Calculated properties

crystal	system	functional	F-H separation at the saddle point (bond broken in the reaction) [Å]	lower limit of the imaginary vibrational frequency at the transition state [cm-1]
(001) face of fluorinated anatase TiO$_{2}$ with a terminal F coverage of 4.7 per nm²	etch step HF(g) → F (on 1 Ti) + H (on 1 O), with the surface's Ti-F formed (HF splitting its H-F bond, starting over Ti and O), cell area 1.28 nm²	r²SCAN+rVV10	1.04	240